DFT results

Calculations on Sc₃Ge₅ (Fdd2) with r²SCAN yield a free-carrier plasma energy without interband screening of 2.86 eV, a minimum Drude plasma frequency over polarization directions of 2.15 eV, an energy of the lowest-lying plasmon of 16.61 eV, a percentage of solar radiation absorbed by an opaque slab of 42 %, a visible light transmission (VLT) through a 10 nm film of 19 % and a width of the photon-energy range with hyperbolic dispersion of 0.00 eV.
Calculations on Na₄Y₃SbTe₈ (R3̄m) with r2SCAN+rVV10 yield a number of electrons in occupied 4d states per Y atom of 1.8, a number of electrons in occupied 5s states per Sb atom of 2.0, a normalized first moment of the occupied Sb 5s projected density of states about the VBM of -8.25 eV, a number of electrons in occupied 5p states per Sb atom of 2.5, a number of electrons in occupied 5s states per Te atom of 1.8 and a normalized first moment of the occupied Te 5s projected density of states about the VBM of -10.23 eV.